First-principles data

GGA-PBEsol gives the band of the O-H stretch of weakly hydrogen-bonded OH bonded to Hf and Si (one mode per cell) at the reacting site before the step (O)2HfCl2* + H2O → (O)2HfCl(OH)* + HCl (earlier: HfCl4 binds at O-H and loses Cl as HCl, then the grafted group loses Cl as HCl to another O-H) on OH-terminated amorphous SiO2 (4.1 OH nm⁻²) (cell area 1.5 nm²) (remark: such values missed their lab check in r2SCAN+rVV10; one small patch, and a learned potential made the glass) a harmonic frequency of 3453 cm-1.